{"compound": "one nickel atom on an unsupported, defect-free monolayer of 1T-PtSe2", "system": "where it lands, in a periodic sheet of 48 atoms", "method": "r2SCAN+rVV10", "ε_HOMO relative to E_vac on the atom's side [eV]": -5.20, "energy of the lowest unoccupied state referenced to the atom-side vacuum level [eV]": -4.61}